First-principles data

Crystal  Space group  System  Functional  Remark  Substitution energy E_sub [eV]
Ag2CO3  P21/m  Ir substituting for Ag, 1 in 12  GGA-PBEsol  -  2.50
Ag1 La2 Mg4 Rh1  Amm2, no. 38  K incorporated on the La sublattice (13-fold site), 1 in every 8 substituted  HSE06 hybrid DFT  -  1.62
Al1 Sc2 Y1  P4/mmm, no. 123  La incorporated on the Y sublattice, 1 in every 8 substituted  OFR2  doubtful: it includes the strain energy of another functional's geometry  0.22
Sb1 Ta2 Ti1  P42/mmc, no. 131  Mg incorporated on the Ti sublattice, 1 in every 8 substituted  GGA-PBEsol  -  1.28
Al2 Ba1 Pd1 Pt1  Cmme, no. 67  Sr incorporated on the Ba sublattice, 1 in every 6 substituted  N12  doubtful: it includes the strain energy of another functional's geometry  -0.31
Cd6 S5 Se1  R3, no. 146  In incorporated on the Cd sublattice (site 1 of 4), 1 in every 12 substituted  GGA-PBEsol  doubtful  0.94
MgGeP2  I-42d  Mo substituting for Ge, 1 in 10  HSE06 hybrid DFT  doubtful: it includes the strain energy of another functional's geometry  1.35
KCu2NbSe4  Pm  As substituting for Se (next to 1 Cu and 1 Nb), 1 in 16  PET-OMat-S (machine-learned potential)  -  1.79
In5 S7  C2/m, no. 12  Se incorporated on the S sublattice (site 3 of 4), 1 in every 21 substituted  MS1  doubtful: it includes the strain energy of another functional's geometry  0.15
orthorhombic MnAl6  -  Cd incorporated on the Mn sublattice, 1 in every 6 substituted  TPSS  doubtful: it includes the strain energy of another functional's geometry  3.18
Ni5B3  Fmmm  Zn substituting for Ni (4-fold site), 1 in 20  GGA-PBEsol  -  1.20
P5 Sb1  Cm, no. 8  Ge incorporated on the P sublattice (site 2 of 5), 1 in every 30 substituted  PET-OMat-S+D3(BJ) (machine-learned potential)  -  -0.03
Al6 Pt1 Rh5  C2/m, no. 12  Sn incorporated on the Al sublattice (next to 6 Al, 1 Pt and 7 Rh), 1 in every 18 substituted  r2SCAN meta-GGA  -  2.20
Gd1 Nb1 O4  C2/c, no. 15  Eu incorporated on the Gd sublattice, 1 in every 4 substituted  r2SCAN meta-GGA  doubtful: it includes the strain energy of another functional's geometry  1.43
Ba3 O9 Sc1 Sn2  P-3m1, no. 164  Ge incorporated on the Sn sublattice, 1 in every 6 substituted  SevenNet-0 (machine-learned potential)  -  0.34
As2 B3 Sb1  I-4m2, no. 119  Ge incorporated on the As sublattice, 1 in every 10 substituted  SevenNet-0 (machine-learned potential)  -  0.92